Within ωB97M-V//r2SCAN+rVV10, the ligand transfer F* + SOCl2 → Cl* + SOFCl, which hands Cl to a top Hf atom (originally bonded to 6 F) on HfF4(100) (1.52 nm² cell) (remark: r2SCAN+rVV10 missed its lab check on barriers; a higher saddle may lie on the way; a lower path may exist) is found to have an activation energy from the adsorbed state of 1.29 eV, a transition-state energy relative to the separated reactants of -0.04 eV, a reverse barrier from the adsorbed products of 0.37 eV and an effective barrier including desorption, defined as the largest rise from any state to a later state of 1.40 eV.